Simulation summary

W-Ir-Ni compound W5Ir4Ni (space group P4/mmm, #123), (110) facet, 5.8 Å thick film / r²SCAN / E_vac − E_F 4.70 eV
MgAg2Cu (space group I-4m2), (100) surface, 5.9 Å film / r²SCAN / E_vac − E_F 4.04 eV
Ir-Cu-Ga compound Ir4CuGa3 (space group I4/mmm, #139), (100) facet, 4.2 Å thick film / r²SCAN / E_vac − E_F 5.03 eV
Ru-Co-Ni-Al compound Ru2CoNiAl4 (space group I4/mmm, #139), (100) facet, 8.3 Å thick film / HSE / E_vac − E_F 4.84 eV
Nb-Mo compound NbMo (space group P4/nmm, #129), (100) facet, 4.5 Å thick film / r²SCAN / E_vac − E_F 4.37 eV
Mg-Ir-Ag-In compound MgIrAgIn (space group F-43m, #216), (110) facet, 9.1 Å thick film / r2SCAN+SOC / E_vac − E_F 4.31 eV
Mg-Sc-Zn compound Mg4ScZn5 (space group P4/mmm, #123), (110) facet, 9.2 Å thick film / AM05 (remark: doubtful: the cells may differ in a second way, such as a distortion that only some of them made, so their differences needn't come from the stated change) / E_vac − E_F 3.14 eV
Y2RhNiAl, (100) film, about 8 Å thick (on the ordered crystal's own axes), with Zn for the outermost Al / HSE (remark: doubtful: this k-mesh is coarse for a metal) / E_vac − E_F 3.42 eV
Sc-Ir-Rh compound Sc4Ir2Rh (space group R-3m, #166), (0001) facet, 14.6 Å thick film / r²SCAN / E_vac − E_F 2.84 eV
Ti-Rh-Cu compound TiRhCu2 (space group I4/mmm, #139), (100) facet, 7.1 Å thick film / HSE / E_vac − E_F 4.25 eV
L12 PtNi3(111) surface, 6.2 Å thick film / HSEsol / E_vac − E_F 4.58 eV
Mn-Fe-Ga compound Mn2FeGa (space group Fm-3m, #225), (110) facet, 4.1 Å thick film / SOGGA / E_vac − E_F 4.57 eV
ZnSnBi2 (space group I-42d), (110) surface, 9.1 Å film / SG4 / E_vac − E_F 4.10 eV
Ba6NO3F2(010) surface (space group C2/m, #12), 17.6 Å thick film / r²SCAN / E_vac − E_F 2.36 eV
Mo-Pd compound MoPd3 (space group R-3m, #166), (11-20) facet, 5.5 Å thick film / GGA-PBEsol / E_vac − E_F 4.76 eV
calcium palladium germanide Ca2Pd2Ge (space group C2/c, #15), (010) facet, 11.2 Å thick film / GGA-PBEsol / E_vac − E_F 3.39 eV
Ag-In-Sn compound AgInSn3 (space group C2/m, #12), (100) facet, 9.2 Å thick film / r2SCAN+SOC / E_vac − E_F 4.01 eV
Mg-Y-Zn-Al compound Mg3Y3Zn2Al (space group P-62m, #189), (10-10) facet, 6.6 Å thick film / r²SCAN / E_vac − E_F 3.16 eV
Pt-In compound Pt8In (space group I4/mmm, #139), (100) facet, 16.8 Å thick film / GGA-PBEsol / E_vac − E_F 5.27 eV
manganese boride MnB (space group Cmcm, #63), (001) facet, 17.6 Å thick film / LDA / E_vac − E_F 4.44 eV
AgCu6 (space group Immm), (010) surface, 7.0 Å film / HSE / E_vac − E_F 4.11 eV
Ti-V-Al compound TiVAl2 (space group P4/mmm, #123), (110) facet, 9.6 Å thick film / r2SCAN+rVV10 / E_vac − E_F 4.22 eV
W-Rh-Pt compound WRhPt (space group Imm2, #44), (110) facet, 8.9 Å thick film / GGA-PBEsol / E_vac − E_F 5.22 eV
palladium selenide Pd5Se2 (space group C2/c, #15), (001) facet, 8.2 Å thick film / r²SCAN / E_vac − E_F 4.91 eV